First-principles data

the rhombohedral Ni3Se2(10-11)/half-Heusler VFeSb(110) contact was studied in r2SCAN+rVV10 with HSE06 band edges (remark: this method failed a lab check: a barrier's change between two metals on one substrate), where its Schottky barrier to the conduction band equals 0.66 eV and its Schottky barrier to the valence band equals 0.78 eV.

Within r2SCAN+rVV10 with HSE06 band edges, the trigonal SiTe2(0001)/monoclinic AlGa3N4(010) [wurtzite (11-20)] contact (remark: this method failed a lab check: a barrier's change between two metals on one substrate) is found to have a Schottky barrier to the conduction band of 2.50 eV and a Schottky barrier to the valence band of 1.23 eV.

the NbO/diamond(001) metal-semiconductor junction was studied in r2SCAN with HSE06 band edges (remark: this method failed its lab check), where its Schottky barrier to the conduction band equals 4.17 eV and its Schottky barrier to the valence band equals 1.13 eV.

the Ti0.8Be0.2O1.1N0.47/GaN interface was studied in r2SCAN with hybrid band edges (remark: a learned potential made the glass; this method failed a lab check: barrier for electrons), where its CBM of Ti0.8Be0.2O1.1N0.47 relative to GaN equals 0.164 eV.

Within r2SCAN+rVV10 with HSE06 band edges, the cubic TiW(111) [bcc (111)]/antifluorite Na2Te(111) contact (remark: this method failed a lab check: a barrier's change between two metals on one substrate) is found to have a Schottky barrier to the conduction band of 0.12 eV and a Schottky barrier to the valence band of 2.60 eV.

the α-Al(100)/hexagonal SrCuAs(10-10) contact was studied in r2SCAN+rVV10 with HSE06 band edges (remark: this method failed a lab check: a barrier's change between two metals on one substrate), where its Schottky barrier to the conduction band equals 0.62 eV and its Schottky barrier to the valence band equals -0.10 eV.

Within r2SCAN with HSE06 band edges, the InBi/Ge(110) metal-semiconductor junction (remark: this method failed its lab check) is found to have a Schottky barrier to the conduction band of 0.74 eV and a Schottky barrier to the valence band of -0.08 eV.

the delafossite PtCoO2(0001)/tetragonal SnF4(001) contact was studied in r2SCAN+rVV10 with HSE06 band edges (remark: this method failed a lab check: a barrier's change between two metals on one substrate), where its Schottky barrier to the conduction band equals 0.44 eV and its Schottky barrier to the valence band equals 5.10 eV.

Within r2SCAN with HSE06 band edges, MgEr on ZnO(10-10) (remark: this method failed its lab check; 4f levels left out) is found to have a Schottky barrier to the conduction band of -0.39 eV and a Schottky barrier to the valence band of 2.89 eV.

Fm-3m HoTe(100) on Cmcm InPO4(112) was studied in r2SCAN+rVV10 with HSE06 band edges (remark: this method failed a lab check: a barrier's change between two metals on one substrate; 4f levels left out), where its Schottky barrier to the conduction band equals 0.24 eV and its Schottky barrier to the valence band equals 4.28 eV.

Within r2SCAN with HSE06 band edges, the Sr5Si3/Si(110) metal-semiconductor junction, with segregated B (remark: this method failed its lab check) is found to have a Schottky barrier to the conduction band of 0.63 eV and a Schottky barrier to the valence band of 0.49 eV.

the trigonal Ti2O(01-11)/tetragonal Si3Ge(210) [diamond structure (310)] contact was studied in r2SCAN+rVV10 with HSE06 band edges (remark: this method failed a lab check: a barrier's change between two metals on one substrate), where its Schottky barrier to the conduction band equals 0.46 eV and its Schottky barrier to the valence band equals 0.37 eV.